{"compound": "H_i near the SiO2/4H-SiC interface, polar (0001) and (000-1) faces", "system": "1.0 Å into the 4H-SiC from interface 1, the Si face, (0001), of 4H-SiC against SiO2, bonded to 1 C + 1 Si at charge +1, bonded to 3 Si at charge -1", "method": "TASK", "remark": "one site in one model; a metastable level in HSE06; the same calculation in HSE06 missed its lab check", "ε(+1/0) − E_VBM, 4H-SiC [eV]": 2.27}